Computed values

r2SCAN+rVV10 predicts that Tl3TmBi2Te6 in C2/m (remark: 4f levels left out) has an energy above hull of 5 meV/atom, a density of 7.92 g/cm³ and a formation energy with spin-orbit coupling of -0.565 eV/atom.
DFT (r2SCAN) gives LiInF4 in Pbcn, no. 60 an energy above hull of 0.0 meV/atom, a cohesive energy of 4.20 eV/atom and a density of 4.75 g/cm³.